First-principles data

The (110) facet of ScPdIn2 [C2/m] (film thickness 9.0 Å) was studied in GGA-PBEsol, where its DOS near E_F (about ±0.2 eV) equals 0.628 states/eV per atom.
Within rev-vdW-DF2, Hf2PdH2 [I4/mmm] is found to have a DOS near E_F (about ±0.2 eV) of 0.685 states/eV per atom.
The (100) facet of Ni3B [Cmcm] (film thickness 6.8 Å) was studied in HSE06 hybrid DFT, where its DOS near E_F (about ±0.2 eV) equals 0.404 states/eV per atom.
Within r2SCAN meta-GGA, NbMoRuC [P-6m2] is found to have a DOS near E_F (about ±0.2 eV) of 0.580 states/eV per atom.
Within r2SCAN meta-GGA, the (110) facet of Ti3FeRh2 [P4/mmm] (film thickness 4.1 Å) (remark: doubtful) is found to have a DOS near E_F (about ±0.2 eV) of 0.745 states/eV per atom.
Within DFT-LDA, CaGa4 [I4/mmm] is found to have a DOS near E_F (about ±0.2 eV) of 0.211 states/eV per atom.
Within GGA-PBEsol, a (11-20)-oriented slab of ScInAl (around 14 angstroms thick, outermost aluminum swapped out for gallium) is found to have a DOS near E_F (about ±0.2 eV) of 0.518 states/eV per atom.
The (100) facet of Co3Si [I4/mmm] (film thickness 5.3 Å) was studied in EV93, where its DOS near E_F (about ±0.2 eV) equals 1.160 states/eV per atom, its spin polarisation in the vicinity of the Fermi level equals -53.09 % and its maximum site-projected spin moment equals 1.821 μ_B.
Within GGA-PBEsol, BaIn2Ga2 [I4/mmm] is found to have a DOS near E_F (about ±0.2 eV) of 0.245 states/eV per atom.
The (100) facet of Sc2Ni2Si [Immm] (film thickness 3.9 Å) was studied in SOGGA, where its DOS near E_F (about ±0.2 eV) equals 0.939 states/eV per atom.
The (110) surface of TiNi2Al [Fm-3m] (8.2 Å film) was studied in r2SCAN+rVV10, where its DOS near E_F (about ±0.2 eV) equals 0.659 states/eV per atom.
Within GGA-PBEsol, the (10-10) facet of Ca3Sn [P63/m] (film thickness 12.4 Å) is found to have a DOS near E_F (about ±0.2 eV) of 0.484 states/eV per atom.
Within r2SCAN meta-GGA, the (010) facet of Ir2Al8Ge [C2/m] (film thickness 21.4 Å) is found to have a DOS near E_F (about ±0.2 eV) of 0.284 states/eV per atom.
The (110) facet of Y2NiZn [Fm-3m] (film thickness 4.8 Å) was studied in DFT-LDA, where its DOS near E_F (about ±0.2 eV) equals 1.163 states/eV per atom.
Within r2SCAN+rVV10, the (010) surface of VCr [Cmmm] (10.4 Å film) is found to have a DOS near E_F (about ±0.2 eV) of 0.930 states/eV per atom.
The (001) facet of PtNi2 [I41/amd] (film thickness 16.5 Å) was studied in r2SCAN meta-GGA, where its DOS near E_F (about ±0.2 eV) equals 1.104 states/eV per atom, its spin polarisation in the vicinity of the Fermi level equals -74.13 % and its maximum site-projected spin moment equals 0.928 μ_B.
The (100) surface of ZrAg5 [C2/m] (13.1 Å film) was studied in HISS, where its DOS near E_F (about ±0.2 eV) equals 0.414 states/eV per atom.
The (110) facet of Li2NiIn [F-43m] (film thickness 10.8 Å) was studied in r2SCAN meta-GGA, where its DOS near E_F (about ±0.2 eV) equals 0.453 states/eV per atom.
The (10-11) surface of V4W [R-3m] (10.6 Å film) was studied in optB86b-vdW, where its DOS near E_F (about ±0.2 eV) equals 1.319 states/eV per atom.
Within HSE06 hybrid DFT, the (110) facet of Ru2Co2CuAl5 [P4/mmm] (film thickness 6.3 Å) is found to have a DOS near E_F (about ±0.2 eV) of 0.311 states/eV per atom.
The (100) facet of CaCo2Si2 [I4/mmm] (film thickness 9.6 Å) was studied in GGA-PBEsol, where its DOS near E_F (about ±0.2 eV) equals 0.665 states/eV per atom.
Within v2-sregTM, the (100) facet of NbZnGa [P4/nmm] (film thickness 9.2 Å) is found to have a DOS near E_F (about ±0.2 eV) of 0.582 states/eV per atom.
The (110) facet of Gd2AgZn [P4/mmm] (film thickness 5.1 Å) was studied in r2SCAN meta-GGA, where its DOS near E_F (about ±0.2 eV) equals 0.958 states/eV per atom, its spin polarisation in the vicinity of the Fermi level equals 27.30 % and its maximum site-projected spin moment equals 7.089 μ_B.
Within r2SCAN meta-GGA, a (100)-oriented slab of YbCuSb2 (around 13 angstroms thick, outermost ytterbium swapped out for yttrium) is found to have a DOS near E_F (about ±0.2 eV) of 0.700 states/eV per atom.